Within PBE, Mn3Zn in Pm-3n is found to have a magnetic moment per atom of 0.00 μB per atom. Within r²SCAN+U, double perovskite ReMn₂NiO₆ is found to have a magnetic moment per atom of 0.00 μB per atom. AlCs₂HF₄ in P4/mmm was studied in r2SCAN, where its magnetic moment per atom equals 0.00 μB per atom. Within r2SCAN, lithium metagermanate in C2/c is found to have a magnetic moment per atom of 0.00 μB per atom. Within r2SCAN, MnNi3P2 in Pn-3m is found to have a magnetic moment per atom of 0.00 μB per atom. NiAs-type MgTe in P63/mmc was studied in r2SCAN, where its magnetic moment per atom equals 0.00 μB per atom. terbium oxyselenide in P3̄m1 was studied in PBE (remark: 4f moments left out), where its magnetic moment per atom equals 0.00 μB per atom. Pd₄Tb₃Ge₄ in Immm was studied in PBE (remark: 4f moments left out), where its magnetic moment per atom equals 0.00 μB per atom.